Simulation summary

Calculations on interstitial Mo in monoclinic ZrO2 [P21/c] (in the growth that favours it most, with chemical potentials relative to the elements of 0 eV for Mo) with r2SCAN with HSE06 band edges (remark: a lower state may be missing; not checked against measurements) yield a formation energy at the VBM for charge state +2 of -2.13 eV, a formation energy at the VBM for charge state +1 of 1.24 eV and a formation energy at the VBM for charge state 0 of 5.34 eV. Calculations on a Mo interstitial defect in zincblende BP (best-case growth conditions for incorporation, μ_Mo = -0.75 eV with the elemental standard state as zero) with r2SCAN with HSE06 band edges (remark: a lower state may be missing; an unsure finite-size correction; not checked against measurements) yield a formation energy at the VBM for charge state +2 of 5.87 eV. Calculations on Be on the Si site in 4H-SiC (site 2b, first shell 4 × C at 1.89 Å on average, in the dopant's best-case growth limit, with Be at -0.43 eV and Si at -0.59 eV versus their elemental reference phases) with r2SCAN with HSE06 band edges (remark: a lower state may be missing; not checked against measurements) yield a formation energy at the VBM for charge state -2 of 5.74 eV and an E_form (EF at midgap) of 2.60 eV. With r2SCAN+rVV10 with HSE06 band edges, we obtain for Ta on the Ge site in rhombohedral GeTe (best-case growth conditions for incorporation, μ_Ta = -1.33 eV and μ_Ge = 0 eV with the elemental standard states as zero) (remark: not checked against measurements) a formation energy at the VBM for charge state +3 of 1.69 eV, a formation energy at the VBM for charge state +2 of 1.87 eV, a formation energy at the VBM for charge state +1 of 2.07 eV, a formation energy at the VBM for charge state 0 of 2.63 eV, a formation energy at the VBM for charge state -1 of 3.08 eV and a formation energy at the VBM for charge state -3 of 4.93 eV. With r2SCAN+rVV10 with HSE06 band edges, we obtain for As on the Te site in tellurobismuthite (Bi2Te3) (6c lattice site, coordination shell of 3 Bi and 2 Te, mean distance 3.36 Å, best-case growth for forming this defect, arsenic chemical potential at 0 eV and tellurium at -0.39 eV with respect to their elemental values) (remark: not checked against measurements) a formation energy at the VBM for charge state +1 of 0.95 eV, a formation energy at the VBM for charge state -1 of 0.81 eV and an E_form (EF at midgap) of 0.39 eV. Calculations on Ge on the Ca site in cubic CaF2 (each chemical potential set to the energy per atom of the pure element) with HSE06 (remark: not checked against measurements) yield a formation energy at the VBM for charge state -3 of 31.19 eV and a formation energy at the VBM for charge state -4 of 40.31 eV. Calculations on P on the O site in dysprosium oxide Dy2O3 [Ia-3] (growth conditions Δμ_P = 0 eV and Δμ_O = 0 eV, measured from the elemental solids or gases) with r2SCAN with HSE06 band edges (remark: the guest's 4f shell is frozen; not checked against measurements) yield a formation energy at the VBM for charge state +3 of -0.73 eV, a formation energy at the VBM for charge state +2 of 2.04 eV, a formation energy at the VBM for charge state +1 of 3.97 eV, a formation energy at the VBM for charge state 0 of 7.57 eV, a formation energy at the VBM for charge state -1 of 10.80 eV and an E_form (EF at midgap) of 6.69 eV. Calculations on In on the Al site in yttrium aluminum nitride YAl3N4 [Cm] (ordered alloy, Wyckoff position 2a, neighbors: 4 N, mean distance 1.96 Å, optimal growth conditions for incorporation on this site, element-referenced chemical potentials In: 0 eV, Al: -2.23 eV) with r2SCAN with HSE06 band edges (remark: a lower state may be missing; the host itself is unstable; the chemical potentials are unsure; not checked against measurements) yield a formation energy at the VBM for charge state 0 of 0.22 eV, a formation energy at the VBM for charge state -1 of 4.07 eV, a formation energy at the VBM for charge state -2 of 7.43 eV, a formation energy at the VBM for charge state -3 of 11.74 eV and an E_form (EF at midgap) of 0.22 eV. Calculations on Ir on the Ga site in zinc indium gallium oxide ZnInGaO4 [R3m] (best-case growth conditions for incorporation, μ_Ir = 0 eV and μ_Ga = -3.27 eV with the elemental standard states as zero) with r2SCAN with HSE06 band edges (remark: not converged with the cell's size; the defect may not keep this charge in a larger cell; an unsure finite-size correction; not checked against measurements) yield a formation energy at the VBM for charge state +4 of -0.51 eV. Calculations on an Au interstitial defect in zincite (ZnO) (best-case growth conditions for incorporation, μ_Au = 0 eV with the elemental standard state as zero) with r2SCAN with HSE06 band edges + a hydrogenic model with r2SCAN's band mass (remark: a lower state may be missing; not checked against measurements) yield a formation energy at the VBM for charge state 0 of 4.50 eV. With r2SCAN+rVV10 with HSE06 band edges, we obtain for N on the Se site in As2Se3 [C2/m] (at the 4i position with 3 As nearest neighbours, average bond length 2.59 Å, under the growth conditions giving the lowest formation energy, Δμ(N) = -1.03 eV, Δμ(Se) = -0.2 eV vs. the elemental references) (remark: not checked against measurements) a formation energy at the VBM for charge state +1 of 3.35 eV, a formation energy at the VBM for charge state -1 of 3.18 eV and an E_form (EF at midgap) of 2.65 eV. With r2SCAN with HSE06 band edges, we obtain for Ta on the Ti site in tetragonal BaTiO3 [P4mm] (best-case growth conditions for incorporation, μ_Ta = 0 eV and μ_Ti = -0.64 eV with the elemental standard states as zero) (remark: the perfect host is probably unstable at 0 K; not checked against measurements) a formation energy at the VBM for charge state +1 of -3.17 eV and an E_form (EF at midgap) of -1.52 eV. With r2SCAN with HSE06 band edges + a hydrogenic model with r2SCAN's band mass, we obtain for Si on the Al site in CuAu-ordered Ga0.5Al0.5As (atomically ordered alloy, growth limit most favourable to defect formation, silicon and aluminum chemical potentials of 0 and -1 eV, respectively, measured from the elements) (remark: not converged with the cell's size; not checked against measurements) a formation energy at the VBM for charge state 0 of 1.24 eV. Calculations on F on the O site in rutile SnO2 (best-case growth conditions for incorporation, μ_F = -3.61 eV and μ_O = -2.81 eV with the elemental standard states as zero) with r2SCAN with HSE06 band edges (remark: not checked against measurements) yield a formation energy at the VBM for charge state +1 of -2.47 eV and an E_form (EF at midgap) of -1.05 eV. With r2SCAN with HSE06 band edges, we obtain for vanadium (V, which isn't a vacancy) on Al's site in zinc-blende AlAs [F-43m] (in the growth that favours it most, with chemical potentials relative to the elements of -1.33 eV for V and -1.25 eV for Al) (remark: not checked against measurements) a formation energy at the VBM for charge state +1 of 1.10 eV, a formation energy at the VBM for charge state 0 of 1.24 eV, a formation energy at the VBM for charge state -1 of 3.08 eV, a formation energy at the VBM for charge state -2 of 5.92 eV and an E_form (EF at midgap) of 1.24 eV. Calculations on Ge on the Se site in hexagonal CdSe (best-case growth conditions for incorporation, μ_Ge = 0 eV and μ_Se = -1.45 eV with the elemental standard states as zero) with r2SCAN+rVV10 with HSE06 band edges (remark: not checked against measurements) yield a formation energy at the VBM for charge state +3 of 0.94 eV, a formation energy at the VBM for charge state +2 of 0.93 eV, a formation energy at the VBM for charge state +1 of 1.68 eV, a formation energy at the VBM for charge state 0 of 2.35 eV, a formation energy at the VBM for charge state -1 of 3.55 eV and a formation energy at the VBM for charge state -2 of 5.37 eV. Calculations on Al on the Pb site in macedonite (PbTiO3) (best-case growth conditions for incorporation, μ_Al = -4.23 eV and μ_Pb = 0 eV with the elemental standard states as zero) with r2SCAN with HSE06 band edges (remark: not checked against measurements) yield a formation energy at the VBM for charge state +1 of 0.10 eV, a formation energy at the VBM for charge state 0 of 2.98 eV and an E_form (EF at midgap) of 1.63 eV. Calculations on a Na interstitial defect in magnesium oxide MgO [Fm-3m] (best-case growth conditions for incorporation, μ_Na = 0 eV with the elemental standard state as zero) with r2SCAN with HSE06 band edges + a hydrogenic model with r2SCAN's band mass (remark: a lower state may be missing; not checked against measurements) yield a formation energy at the VBM for charge state 0 of 9.56 eV. Calculations on Er on In's site in InAl7N8 [Cm] (an ordered alloy, with chemical potentials relative to the elements of 0 eV for Er and 0 eV for In) with r2SCAN with HSE06 band edges + a polaron self-interaction correction (remark: the guest's 4f shell is frozen; not checked against measurements) yield a formation energy at the VBM for charge state +1 of -2.77 eV. With r2SCAN+rVV10 with HSE06 band edges, we obtain for interstitial W in In4AsP3 [P-43m] (an ordered alloy, in the growth that favours it most, with chemical potentials relative to the elements of -0.17 eV for W) (remark: a lower state may be missing; not checked against measurements) a formation energy at the VBM for charge state +3 of 3.36 eV, a formation energy at the VBM for charge state +2 of 3.71 eV, a formation energy at the VBM for charge state +1 of 4.46 eV, a formation energy at the VBM for charge state 0 of 5.50 eV, a formation energy at the VBM for charge state -1 of 7.30 eV and an E_form (EF at midgap) of 4.86 eV. With r2SCAN+rVV10 with HSE06 band edges, we obtain for a K interstitial defect in 2H-MoS2 [P6_3/mmc] (best-case growth conditions for incorporation, μ_K = -1.59 eV with the elemental standard state as zero) (remark: a lower state may be missing; not converged with the cell's size; not checked against measurements) a formation energy at the VBM for charge state +1 of 1.70 eV and an E_form (EF at midgap) of 2.44 eV. With r2SCAN+rVV10 with HSE06 band edges, we obtain for a Fe interstitial defect in 2H-WS2 (best-case growth conditions for incorporation, μ_Fe = 0 eV with the elemental standard state as zero) (remark: a lower state may be missing; not checked against measurements) a formation energy at the VBM for charge state +2 of 1.37 eV, a formation energy at the VBM for charge state +1 of 1.27 eV, a formation energy at the VBM for charge state 0 of 2.17 eV, a formation energy at the VBM for charge state -1 of 3.55 eV, a formation energy at the VBM for charge state -2 of 5.01 eV and an E_form (EF at midgap) of 2.06 eV. With r2SCAN+rVV10 with HSE06 band edges, we obtain for a F interstitial defect in zincblende InSb [F-43m] (best-case growth conditions for incorporation, μ_F = -3.65 eV with the elemental standard state as zero) (remark: an unsure finite-size correction; a lower state may be missing; not checked against measurements) a formation energy at the VBM for charge state +1 of 1.20 eV, a formation energy at the VBM for charge state -1 of 1.20 eV and an E_form (EF at midgap) of 1.02 eV. With r2SCAN with HSE06 band edges + a hydrogenic model with r2SCAN's band mass, we obtain for a Na interstitial defect in tantalum nitride Ta3N5 [Cmcm] (μ_Na = -0.72 eV referenced to elemental Na) (remark: a lower state may be missing; not checked against measurements) a formation energy at the VBM for charge state 0 of 0.36 eV. With r2SCAN+rVV10 with HSE06 band edges, we obtain for S on Se's site in α-GeSe [Pnma] (in the growth that favours it most, with chemical potentials relative to the elements of -0.6 eV for S and -0.45 eV for Se) (remark: the defect may not keep this charge in a larger cell; not checked against measurements) a formation energy at the VBM for charge state -2 of 3.63 eV. Calculations on interstitial Fe in FeSi-type RuSi [P213] (in the growth that favours it most, with chemical potentials relative to the elements of -0.04 eV for Fe) with r2SCAN with HSE06 band edges (remark: an unsure finite-size correction; a lower state may be missing; not checked against measurements) yield a formation energy at the VBM for charge state +2 of 3.51 eV, a formation energy at the VBM for charge state +1 of 3.83 eV, a formation energy at the VBM for charge state 0 of 4.18 eV, a formation energy at the VBM for charge state -1 of 4.74 eV, a formation energy at the VBM for charge state -2 of 5.44 eV and an E_form (EF at midgap) of 4.18 eV. With r2SCAN with HSE06 band edges, we obtain for P on O's site in Cu2O [Pn-3m] (in the growth that favours it most, with chemical potentials relative to the elements of -4.59 eV for P and -1.57 eV for O) (remark: not converged with the cell's size; not checked against measurements) a formation energy at the VBM for charge state 0 of 5.48 eV, a formation energy at the VBM for charge state -1 of 6.62 eV and an E_form (EF at midgap) of 5.48 eV. Calculations on Y on the As site in monoclinic As2Te3 (at the 4i position with 3 Te nearest neighbours, average bond length 2.67 Å, under the growth conditions giving the lowest formation energy, Δμ(Y) = -4.33 eV, Δμ(As) = 0 eV vs. the elemental references) with r2SCAN+rVV10 with HSE06 band edges (remark: a lower state may be missing; the defect may not keep this charge in a larger cell; not checked against measurements) yield a formation energy at the VBM for charge state -1 of 1.78 eV. Calculations on Br on the O site in corundum (Al2O3) (best-case growth conditions for incorporation, μ_Br = -1.67 eV and μ_O = -5.51 eV with the elemental standard states as zero) with r2SCAN with HSE06 band edges (remark: not checked against measurements) yield a formation energy at the VBM for charge state +2 of 0.70 eV, a formation energy at the VBM for charge state +1 of 1.26 eV, a formation energy at the VBM for charge state -1 of 16.87 eV and an E_form (EF at midgap) of 5.31 eV. Calculations on an Au interstitial defect in zincblende Ge0.5Si0.5 (best-case growth conditions for incorporation, μ_Au = -0.02 eV with the elemental standard state as zero) with r2SCAN with HSE06 band edges (remark: a lower state may be missing; not checked against measurements) yield a formation energy at the VBM for charge state +1 of 2.33 eV, a formation energy at the VBM for charge state 0 of 3.04 eV and an E_form (EF at midgap) of 2.88 eV. With r2SCAN with HSE06 band edges, we obtain for Nb on Hf's site in monoclinic HfO2 [P21/c] (in the growth that favours it most, with chemical potentials relative to the elements of -0.73 eV for Nb and -3.76 eV for Hf) (remark: not checked against measurements) a formation energy at the VBM for charge state +1 of -3.41 eV, a formation energy at the VBM for charge state 0 of 0.38 eV, a formation energy at the VBM for charge state -1 of 4.77 eV, a formation energy at the VBM for charge state -2 of 10.42 eV and an E_form (EF at midgap) of -0.56 eV. Calculations on C on O's site in Pb2ZrTiO6 [R3m] (on the 9b site with 1 Zr + 1 Ti + 1 Pb neighbours at a mean 2.19 Å, in the growth that favours it most, with chemical potentials relative to the elements of -0.09 eV for C and -2.49 eV for O) with r2SCAN with HSE06 band edges (remark: not checked against measurements) yield a formation energy at the VBM for charge state -1 of 7.39 eV and a formation energy at the VBM for charge state -2 of 9.12 eV.